Simulation summary

Ta4N5 in I4/m by r2SCAN → V/N 11.2 Å^3/atom